Computed values

B3PW91 run on MgCdZn₂S₄ (P3m1, #156) finished: theoretical band gap = 3.15 eV
CAM-B3LYP run on Cd₅ZnSe₂S₂Te₂ (Cm, #8) finished: theoretical band gap = 3.77 eV
BLYP run on HfCuGe (P4/nmm, #129) finished: theoretical band gap = 0.00 eV
PBEsol run on Zr₂N₂O (I4/mmm, #139), under biaxial strain of -0.8% in the (001) plane finished: theoretical band gap = 1.61 eV